formula  space group  case  method  work function Φ [eV]
TiZr3N(110) slab  C2/m  top layer half a layer of N, then Ti  r2SCAN  3.9
Sc3CoIn2  P4/mmm  (100) surface, ending in CoIn2 over 3 Sc  r2SCAN  4.2
ZrHfAs2Te2(001) slab  Imm2  top layer Te, then Zr  r2SCAN  5.5
AlY2(001) slab  Pnma  top layer Y, then Al  r2SCAN  3.3
OsV(110) slab  Pm-3m  top layer OsV, then OsV  r2SCAN  4.8
Ag2CuGeS4  I-4  (001) surface, ending in Ag (out of AgCu) over 2 S  r2SCAN  5.8
AlZnY(10-10) slab  P6_3/mmc  top layer ZnAl, then 2 Y  r2SCAN  4.7
TaS5  P21/m  (001) surface, ending in 2 S over S  r2SCAN+rVV10  4.9
ZnRhRuTa(100) slab  F-43m  top layer RuRh, then TaZn  r2SCAN  4.0
LaNiPtGa2  P4/nmm  (103) surface, ending in NiGa over Pt  r2SCAN  3.9
Sn4Ni3(010) slab  C2/m  top layer Sn4Ni3, then Sn4Ni3  r2SCAN  4.6
HfSb(111) slab  P2_13  top layer Sb, then 3 Hf  r2SCAN  4.3
ZrRhGa  P-62m  (11-20) surface, ending in half a plane of Ga over 2 Zr  r2SCAN  3.3
PdNiFe2N(100) slab  P4/mmm  top layer FePd, then FeNiN  r2SCAN  4.6
Ta2Lu2O7(100) slab  Fd-3m  top layer 3 O (out of 5 O), then O  r2SCAN  4.3
Ni3Fe5(001) slab  Cmmm  top layer Fe2Ni2, then Fe3Ni  r2SCAN  4.7
In4AuPdSr2(001) slab  Amm2  top layer Sr, then 2 In and Pd  r2SCAN  2.7
Hf5Al3N  P63/mcm  (0001) surface, ending in Hf2N over Hf3Al3  r2SCAN  3.0
Nb3SiC(001) slab  Cmcm  top layer NbSi, then Nb  r2SCAN  3.9
Mo5Ta3(001) slab  Immm  top layer TaMo, then TaMo and TaMo  r2SCAN  4.7
TiMn2  P63/mmc  (10-10) surface, ending in Mn over 2 Ti  r2SCAN  4.1
MgCa3Sr4(001) slab  P4/mmm  top layer Sr, then Mg  r2SCAN  2.8
Ni4Sc3Si4(121) slab  Immm  top layer Ni, then Si  r2SCAN  4.2
SnFeZnO4(011) slab  Imma  top layer Sn, then Zn  r2SCAN  2.7